Calculated properties

AgBiSeS (P63mc) was studied in HSE06 + spin-orbit coupling, where its intrinsic Seebeck coefficient at 600 K equals -489 μV K⁻¹ and its intrinsic Seebeck coefficient at 900 K equals -304 μV K⁻¹.
Hf3Pd4As4 (Pm) was studied in r²SCAN + spin-orbit coupling (remark: The undoped crystal's own electrons and holes change the coefficient by 10 μV/K or more up to 10²⁰ per cm³ at 300 K, up to 10²⁰ at 600 K and up to 10²¹ at 900 K, and the second set's often at heavier doping and lower temperature too. Those values, of which some even have their sign reversed, hang on the overlap, and on giving electrons and holes the same relaxation time. r2SCAN can close a real gap. HSE06 gives these bands no gap), where its intrinsic Seebeck coefficient at 300 K equals -15 μV K⁻¹, its intrinsic Seebeck coefficient at 600 K equals 0 μV K⁻¹ and its intrinsic Seebeck coefficient at 900 K equals 8 μV K⁻¹.
Rh2TeO6 (P42/mnm) was studied in DFT-r2SCAN, where its bulk modulus equals 230 GPa.
Ti5Ge3O (P63/mcm) was studied in DFT-r2SCAN, where its sum of the elastic compliance constants s11 and s12 at 0 K equals 2.64 1/TPa, its elastic compliance constant s13 at T = 0 K equals -0.70 1/TPa and its elastic compliance constant s33 at T = 0 K equals 3.89 1/TPa.